{"compound": "ScHfCu₆", "space_group": "Pmm2", "method": "r2SCAN", "calculated Eg^SOC [eV]": 0.00}
{"compound": "Hf₂Co", "space_group": "C2/m", "method": "r2SCAN", "calculated Eg^SOC [eV]": 0.00, "lab value": "Hf2Co (E9_3, Fd-3m): band gap = 0 eV (a metal, no gap)"}
{"compound": "Ti₅TaSn₂", "space_group": "P4̄m2", "method": "r2SCAN", "calculated Eg^SOC [eV]": 0.00}
{"compound": "Sr₂Au₂AsP", "space_group": "P6̄m2", "method": "HSE06", "calculated Eg^SOC [eV]": 0.00}
{"compound": "Sr₂Pd₆AuSb", "space_group": "C2/m", "method": "HSE06", "calculated Eg^SOC [eV]": 0.00}
{"compound": "La3Rh2PtSn3", "space_group": "P-62m", "method": "r2SCAN", "calculated Eg^SOC [eV]": 0.00}
{"compound": "β-Sb₂Te₃", "method": "HSE06", "calculated Eg^SOC [eV]": 0.00, "lab value": "Sb2Te3 (rhombohedral, R-3m): band gap = 0.3 eV"}
{"compound": "Pt₈Cu₂Sn", "space_group": "C2/m", "method": "r2SCAN", "calculated Eg^SOC [eV]": 0.00}
{"compound": "La₂PdSn₂", "space_group": "C2/m", "method": "r2SCAN", "calculated Eg^SOC [eV]": 0.00}
{"compound": "Y₂Ni₄ZnSn₃", "space_group": "P4̄m2", "method": "r2SCAN", "calculated Eg^SOC [eV]": 0.00}
{"compound": "Ta2SeS2", "space_group": "P21/m", "method": "HSE06", "calculated Eg^SOC [eV]": 0.00}
{"compound": "Ni3Rh2Te8", "space_group": "C2/m", "method": "r2SCAN", "calculated Eg^SOC [eV]": 0.00}